DFT results

clean W(110) surface, (cyclopentadienyl)tris(dimethylamido)hafnium adsorbed on a full inhibitor layer of diethyl sulfide (bound by Et2S → C2H5S* + C2H5*; 2.7 per nm²), less one molecule per cell,, 1.48 nm² cell / r2SCAN+rVV10 (remark: the inhibitors move aside, over an unknown barrier) / shortest distance from the molecule's C to the surface's W 2.15 Å / height of the precursor's Hf above the undisturbed layer's top heavy atom 0.1 Å / net Bader charge of the adsorbed molecule -1.04 e